hydrogenated amorphous silicon, with 10% H (modelled as H12Si108), reaction Si-H + H2S → Si-SH + H2 of one molecule with one Si-H bond, at one 1.5 Å bond picked as typical, with the attacked Si bonded to 1 H and 3 Si, and the leaving H to 1 Si, in the product
functional: r²SCAN+rVV10
remark: a learned potential made the glass
net charge on the attacked Si by Bader partitioning: 0.41 e
Bader charge of the sulfur from the molecule: -0.60 e

SiO2 (amorphous, ordinary density, from bond switching), reaction Si-O + HBr → Si-Br + H-O of one molecule with one Si-O bond, before the reactant molecule is introduced, at a 1.6 Å bond chosen as representative, target Si bound to 4 O, leaving-group O shared by 2 Si with a bridging angle of 147°
functional: r²SCAN+rVV10
remark: the glass is a bond-switching model
net charge on the attacked Si by Bader partitioning: 3.27 e
QTAIM charge of the leaving O atom: -1.63 e

amorphous-phase CaMgSi2O6, reaction Si-O + NH3 → Si-NH2 + H-O of one molecule with one Si-O bond, at one 1.62 Å bond picked for a low transition state, with the attacked Si bonded to 4 O, and the leaving O to 1 Si, 2 Mg and 1 Ca at angles of 77°, 96° and 147° to the bond, in the product
functional: r²SCAN+rVV10
remark: a learned potential made the glass; other bonds change too; the attacked bond doesn't fully break
net charge on the attacked Si by Bader partitioning: 3.19 e
QTAIM charge of the leaving O atom: -1.47 e
Bader charge of the nitrogen from the molecule: -1.58 e
transferred-H Bader charge: 0.62 e

hydrogenated amorphous silicon carbide (a-SiC:H, 42 at.% H, Si40C44H60 cell), reaction Si-Si + CH3OH → Si-OCH3 + H-Si of one molecule with one Si-Si bond, at one 2.4 Å bond picked for a low transition state and for a low product, with the attacked Si bonded to 3 C and 1 Si, and the leaving Si to 3 C and 1 Si at angles of 96°, 101° and 118° to the bond, in the product
functional: r²SCAN+rVV10
remark: the glass is a bond-switching model
net charge on the attacked Si by Bader partitioning: 2.92 e
QTAIM charge of the leaving Si atom: 2.73 e
Bader charge of the oxygen from the molecule: -1.40 e
transferred-H Bader charge: -0.69 e

borophosphosilicate glass with a 3:2:14 molar ratio of boron to phosphorus to silicon (model composition Si28B6P4O75), reaction Si-O + HBr → Si-Br + H-O of one molecule with one Si-O bond, once the molecule has reacted with one 1.62 Å bond between the attacked Si (bonded to 4 O) and the leaving O (bonded to 2 Si, bond angle 137°), selected for its low transition state
functional: r²SCAN+rVV10
remark: the glass is a bond-switching model
net charge on the attacked Si by Bader partitioning: 3.14 e
QTAIM charge of the leaving O atom: -1.46 e
Bader charge of the bromine from the molecule: -0.67 e
transferred-H Bader charge: 0.65 e

amorphous-phase ZrSiO4, reaction Si-O + NH3 → Si-NH2 + H-O of one molecule with one Si-O bond, a single Si–O bond of 1.67 Å picked for a low-lying TS, where the attacked Si has 4 O neighbours and the leaving O has 1 Si and 2 Zr, inclined at 98° and 105° to the bond, in the reacted structure
functional: r²SCAN+rVV10
remark: a learned potential made the glass; other bonds change too
net charge on the attacked Si by Bader partitioning: 3.20 e
QTAIM charge of the leaving O atom: -1.32 e
Bader charge of the nitrogen from the molecule: -1.60 e
transferred-H Bader charge: 0.65 e

Si40O70 model of amorphous SiOₓ with x = 1.75, reaction Si-Si + NH3 → Si-NH2 + H-Si of one molecule with one Si-Si bond, typical 2.32 Å Si–Si bond, attacked Si bonded to 3 O and 1 Si, leaving Si to 2 O and 2 Si at angles 106°, 106°, 117° to the bond, transition state
functional: r²SCAN+rVV10
remark: the glass is a bond-switching model; the search may have missed a lower form
net charge on the attacked Si by Bader partitioning: 3.23 e
QTAIM charge of the leaving Si atom: 1.57 e
Bader charge of the nitrogen from the molecule: -1.53 e
transferred-H Bader charge: 0.35 e

methyl-terminated OSG (SiCOH) with Me/Si = 1.0 (Si22C22O33H66 cell), reaction Si-CH3 + HBr → Si-Br + CH4 of one molecule with one Si-CH3 bond, at one 1.84 Å bond picked as typical, with the attacked Si bonded to O at 1.63, O at 1.63, O at 1.63 and C at 1.84 Å, and the leaving C to 3 H and 1 Si at angles of 111°, 111° and 111° to the bond, before the molecule comes
functional: r²SCAN+rVV10
remark: the glass is a bond-switching model
net charge on the attacked Si by Bader partitioning: 3.16 e
QTAIM charge of the leaving C atom: -0.75 e

amorphous-phase Zn2SiO4, reaction Si-O + H2 → Si-H + H-O of one molecule with one Si-O bond, at one 1.68 Å bond picked as typical, with the attacked Si bonded to 4 O, and the leaving O to 1 Si and 3 Zn at angles of 87°, 108° and 108° to the bond, at the transition state
functional: r²SCAN+rVV10
remark: a learned potential made the glass; other bonds change too; reducing the cations instead may be far more favourable; the highest of 2 saddles
net charge on the attacked Si by Bader partitioning: 3.10 e
QTAIM charge of the leaving O atom: -1.28 e
net atomic charge of the molecule's attacking H from Bader analysis: -0.64 e
transferred-H Bader charge: 0.62 e

Si44O66 model of amorphous SiOₓ with x = 1.5, reaction Si-O + HCl → Si-Cl + H-O of one molecule with one Si-O bond, at one 1.66 Å bond picked for a low transition state, with the attacked Si bonded to 2 O and 2 Si, and the leaving O to 2 Si at an angle of 145° to the bond, with the molecule beside it, before it reacts
functional: r²SCAN+rVV10
remark: the glass is a bond-switching model
net charge on the attacked Si by Bader partitioning: 1.52 e
QTAIM charge of the leaving O atom: -1.63 e
Bader charge of the chlorine from the molecule: -0.37 e
transferred-H Bader charge: 0.36 e

porous organosilica glass (SiCOH) with Me/Si = 2/3 (simulation cell: Si27C18O45H54), reaction Si-CH3 + H2S → Si-SH + CH4 of one molecule with one Si-CH3 bond, at one 1.84 Å bond picked as typical, with the attacked Si bonded to O at 1.62, O at 1.62, O at 1.64 and C at 1.84 Å, and the leaving C to H at 1.09, H at 1.09, H at 1.09 and Si at 1.84 Å at angles of 111°, 111° and 111° to the bond, at the transition state
functional: r²SCAN+rVV10
remark: the glass is a bond-switching model
net charge on the attacked Si by Bader partitioning: 3.14 e
QTAIM charge of the leaving C atom: -0.54 e
Bader charge of the sulfur from the molecule: -0.45 e
transferred-H Bader charge: 0.14 e

silicon-rich hydrogenated amorphous silicon nitride (SiN:H) with 13% H (modelled as Si52N56H16), reaction Si-Si + HCl → Si-Cl + H-Si of one molecule with one Si-Si bond, at one 2.44 Å bond picked as typical, with the attacked Si bonded to 3 N and 1 Si, and the leaving Si to 3 N and 1 Si at angles of 90°, 114° and 119° to the bond, with the molecule beside it, before it reacts
functional: r²SCAN+rVV10
remark: the glass is a bond-switching model
net charge on the attacked Si by Bader partitioning: 2.32 e
QTAIM charge of the leaving Si atom: 2.26 e
Bader charge of the chlorine from the molecule: -0.36 e
transferred-H Bader charge: 0.24 e

amorphous Si-O-C network in which 9% of the atoms are C and none are H (model stoichiometry Si42C10O64), reaction Si-C + HCl → Si-Cl + H-C of one molecule with one Si-C bond, at one 1.89 Å bond picked as typical, with the attacked Si bonded to 2 O and 2 C, and the leaving C to 4 Si at angles of 82°, 112° and 120° to the bond, at the transition state
functional: r²SCAN+rVV10
remark: the glass is a bond-switching model
net charge on the attacked Si by Bader partitioning: 3.03 e
QTAIM charge of the leaving C atom: -2.40 e
Bader charge of the chlorine from the molecule: -0.56 e
transferred-H Bader charge: 0.18 e

organosilicate glass (SiCOH) with 25% of its bridges as Si-CH2-Si (Si32C16O48H32 model), reaction Si-C + CH3OH → Si-OCH3 + H-C of one molecule with one Si-C bond, TS structure, single representative site, starting from Si-C length 1.85 Å, attacked Si coordination 2 O + 2 C, leaving C coordination 2 H + 2 Si, angles at C of 109, 109 and 110 deg to the bond
functional: r²SCAN+rVV10
remark: the glass is a bond-switching model
net charge on the attacked Si by Bader partitioning: 3.06 e
QTAIM charge of the leaving C atom: -1.32 e
Bader charge of the oxygen from the molecule: -1.27 e
transferred-H Bader charge: 0.37 e

amorphous SiOCN with 11 at.% H (Si40O40N18C10H14 model), reaction Si-O + HBr → Si-Br + H-O of one molecule with one Si-O bond, in the product formed at one typical bond 1.62 Å long, which had 3 O and 1 N around the attacked silicon and 2 Si around the outgoing oxygen at 120° to the bond
functional: r²SCAN+rVV10
remark: the glass is a bond-switching model; the attacked bond doesn't fully break
net charge on the attacked Si by Bader partitioning: 3.12 e
QTAIM charge of the leaving O atom: -1.54 e
Bader charge of the bromine from the molecule: -0.66 e
transferred-H Bader charge: 0.68 e

a-SiO2 (1 OH per 6 Si, Si36O75H6 supercell), reaction Si-O + HBr → Si-Br + H-O of one molecule with one Si-O bond, with the unreacted molecule near a typical 1.61 Å bond between the Si to be attacked (4 O neighbors) and the leaving O (2 Si neighbors, bond angle 156°)
functional: r²SCAN+rVV10
remark: the glass is a bond-switching model
net charge on the attacked Si by Bader partitioning: 3.27 e
QTAIM charge of the leaving O atom: -1.64 e
Bader charge of the bromine from the molecule: -0.14 e
transferred-H Bader charge: 0.16 e

amorphous-phase Hf2Si2O5N2, reaction Si-O + HCl → Si-Cl + H-O of one molecule with one Si-O bond, single reactive Si–O bond (1.58 Å, chosen for low TS energy), attacked Si coordinated to 4 O, leaving O coordinated to 1 Si and 1 Hf, making 139° with the bond, in the post-reaction structure
functional: r²SCAN+rVV10
remark: a learned potential made the glass; other bonds change too; the molecule splits at another bond first; the attacked bond doesn't fully break
net charge on the attacked Si by Bader partitioning: 3.20 e
QTAIM charge of the leaving O atom: -1.41 e
Bader charge of the chlorine from the molecule: -0.76 e
transferred-H Bader charge: 0.62 e

hydrogenated amorphous silicon carbon nitride (SiCN:H) with 21 at.% H (model composition Si46N32C26H28), reaction Si-C + H2 → Si-H + H-C of one molecule with one Si-C bond, pre-reactive complex, one typical scissile bond (1.91 Å), attack at Si bearing 2 N and 2 C, leaving-group C attached to 1 H and 3 Si at 97°, 112° and 127° to the scissile bond
functional: r²SCAN+rVV10
remark: the glass is a bond-switching model
net charge on the attacked Si by Bader partitioning: 2.91 e
QTAIM charge of the leaving C atom: -2.11 e
net atomic charge of the molecule's attacking H from Bader analysis: 0.01 e
transferred-H Bader charge: -0.02 e

amorphous-phase Si4O5N2, reaction Si-N + HBr → Si-Br + H-N of one molecule with one Si-N bond, at one 1.75 Å bond picked for a low transition state, with the attacked Si bonded to 2 O and 2 N, and the leaving N to 3 Si at angles of 115° and 129° to the bond, in the product
functional: r²SCAN+rVV10
remark: a learned potential made the glass; the attacked bond doesn't fully break
net charge on the attacked Si by Bader partitioning: 3.08 e
QTAIM charge of the leaving N atom: -2.03 e
Bader charge of the bromine from the molecule: -0.66 e
transferred-H Bader charge: 0.47 e

borosilicate glass with four B to 15 Si (modelled as Si30B8O72), reaction Si-O + HCl → Si-Cl + H-O of one molecule with one Si-O bond, at one 1.62 Å bond picked as typical, with the attacked Si bonded to 4 O, and the leaving O to 2 Si at an angle of 130° to the bond, with the molecule beside it, before it reacts
functional: r²SCAN+rVV10
remark: the glass is a bond-switching model
net charge on the attacked Si by Bader partitioning: 3.27 e
QTAIM charge of the leaving O atom: -1.63 e
Bader charge of the chlorine from the molecule: -0.31 e
transferred-H Bader charge: 0.33 e

amorphous Si2N2O, reaction Si-N + HCl → Si-Cl + H-N of one molecule with one Si-N bond, at one 1.87 Å bond picked for a low product, with the attacked Si bonded to 1 O and 3 N, and the leaving N to 3 Si at angles of 89° and 153° to the bond, at the transition state
functional: r²SCAN+rVV10
remark: a learned potential made the glass
net charge on the attacked Si by Bader partitioning: 3.04 e
QTAIM charge of the leaving N atom: -2.14 e
Bader charge of the chlorine from the molecule: -0.52 e
transferred-H Bader charge: 0.38 e